Y$_{12}$TlSn$_{3}$ [#123] by r2SCAN-L -> volume per atom 28.2 Å^3/atom
SrPd$_{5}$Ge$_{2}$ [#71], under 6 GPa by DFT-r2SCAN -> volume per atom 17.1 Å^3/atom